Calculated properties

1. a-SiO₂ slab with 4.1 surface OH per nm², reaction O-H* + Ru(tmm)(CO)3 → O-Ru(CO)3(tmm·H)* (Ru(tmm)(CO)3 = tricarbonyl(trimethylenemethane)ruthenium) at a full inhibitor layer of acetic acid (bound by AcOH + OH* → C2H3O2* + H2O; 3.4 per nm²), less one molecule per cell,, 1.45 nm² supercell: rev-vdW-DF2//r²SCAN+rVV10 (remark: not checked against measurements; one patch of a glass that a learned potential made; the slab has a lower form) transition-state energy relative to the separated reactants 0.79 eV, activation energy Ea referenced to the adsorbed state 1.32 eV, ΔETS = ETS(with inhibitor) − ETS(without inhibitor), best site on each surface 0.55 eV, ΔE, separated reactants → adsorbed products -0.29 eV